Computed values

VWSe4 [P-6m2] by r2SCAN+rVV10 => site-resolved magnetic moment (V) 1.03 μ_B
TiFeCoZn [Pmmm] by DFT (r2SCAN) => optical absorption per unit volume of a small spherical particle in water between 400 and 700 nm 11 μm²/μm³, optical absorption per unit volume of a small spherical particle in water between 700 and 1350 nm 3.8 μm²/μm³
Pb3P2S8 [P213] by r2SCAN+rVV10 => convex hull distance ΔE_hull 0.0 meV per atom, cohesive energy per atom 3.69 eV/atom, theoretical density 4.78 g/cm3, SOC-corrected formation energy -0.478 eV/atom; vs expt.: density 4.794 g/cm³ (cubic)
La3Co2ScO9 [P-3m1] by r2SCAN+U shifted to the HSE06 gap => threshold energy for direct absorption of 1 per micrometer 4.01 eV, computed energy difference ΔE (absorption onset minus band gap) 0.16 eV, threshold energy for direct absorption of 10 per micrometer 4.27 eV, linear absorption coefficient (direct transitions, 589 nm) 0.00 per μm, ideal solar cell efficiency for a 0.5 μm thick absorber with direct absorption only 0.0 %
C12H10O2 [P-1] by r2SCAN+rVV10 => elastic modulus c24 0.6 GPa, elastic modulus c25 2.8 GPa, elastic modulus c26 -0.9 GPa, elastic modulus c34 5.4 GPa, elastic modulus c35 0.2 GPa, elastic modulus c36 -0.5 GPa
CoO [R-3m] by hybrid DFT (HSE06) => computed band gap 3.5 eV
C12H6Cl4 [C2/c] by r2SCAN + spin-orbit coupling => spin-splitting energy ΔE (VB) 0.00 meV, α (VB spin splitting) 0.00 eV Å, spin-splitting energy ΔE (CB) 0.00 meV, spin-splitting parameter α of the conduction band 0.00 eV Å
LaNbB4 [P6/mmm] by DFT (r2SCAN) => ωp 4.29 eV, r.m.s. Fermi speed 7.07 ×10⁵ m/s, λ × ρ0 20.0 ×10⁻¹⁶ Ω m², minimum plasma frequency 3.30 eV, largest intraband plasma frequency 4.71 eV, ρλ along the most favorable axis 17.0 ×10⁻¹⁶ Ω m²
Zr2NiPtCu2In2 [P-4m2] by DFT (r2SCAN) => ωp 3.23 eV, r.m.s. Fermi speed 4.33 ×10⁵ m/s, λ × ρ0 21.4 ×10⁻¹⁶ Ω m², minimum plasma frequency 3.22 eV, largest intraband plasma frequency 3.23 eV, ρλ along the most favorable axis 20.9 ×10⁻¹⁶ Ω m²
Ba5Nb5O14 [P2/m] by hybrid DFT (HSE06) => computed band gap 0.0 eV
PtRuO4 [I4_1md] by DFT (r2SCAN) => elastic modulus c11 508 GPa, elastic modulus c12 42.1 GPa, elastic modulus c13 190 GPa, elastic modulus c33 580 GPa, elastic modulus c44 110 GPa, elastic modulus c66 20.5 GPa
La2ZrSe5 [Pnma] by r2SCAN+rVV10 => V/N 25 Å³/atom